With r2SCAN, we obtain for a Ga atom (bonded to 4 O; 2.84 Å from the defect) at interstitial H (charge -1; as a hydroxyl; nearest metals Ga at 2.3 Å, Zn at 2.6 Å, In at 2.7 Å, Ga at 2.8 Å and In at 2.8 Å) in amorphous In-Ga-Zn oxide (In:Ga:Zn = 3:1:2) (remark: not checked against measurements; a learned potential made the glass; it may ionize in a larger cell; metals trap two of the electrons, and in HSE06 such forms are almost never as stable as charge +1; without the cell's charged background, about 0.2 eV higher per unit of positive charge; with the core hole its sign may differ) an initial-state gallium 1s core-electron binding energy minus its mean value in the film without defects of 0.12 eV and a Ga 1s BE shift (initial state only, same atom, defective minus pristine) of 0.12 eV.

Calculations on the reaction Ir(MeCp)(cod)* → Ir(cyclo[CCH2CH2CHCHCH2CH2CH])(MeCp)* + H* on Ir(211) precovered with 7.7 CO per nm² (1.82 nm² cell, cod: 1,5-cyclooctadiene) with harmonic transition-state theory on RPBE//rev-vdW-DF2 (remark: may be too fast, as any rise to the separated fragments isn't counted; the reactant is unbound in this method, so this means little) yield a log10 of the forward rate constant in s⁻¹ at 200 °C of -27.4, a log10 of the forward rate constant in s⁻¹ at 300 °C of -20.7 and a log10 of the forward rate constant in s⁻¹ at 400 °C of -16.0.